DFT results

formula & space group & theory & result \\
\hline
cubic Gd3SnO & Pm-3m & r²SCAN & computed band gap 0.00 eV \\
cubic Pr7Ni8AlBi8 & F-43m & r²SCAN & bulk modulus 78 GPa \\
monoclinic LiSb3O8 & P21/c & r²SCAN & density 6.11 g/cm³; energy above competing phases -58 meV/atom; cohesive energy 4.32 eV/atom \\
orthorhombic LiZn3Ga & Cmcm & r²SCAN & elongation of the equilibrium shape 1.07; flatness of the equilibrium shape 1.25; share of the equilibrium shape on its main form of face 40 %; mean surface energy of the equilibrium shape 0.77 J/m²; formation energy of a 5 nm particle -0.031 eV per atom; sphericity of the equilibrium shape 0.93 \\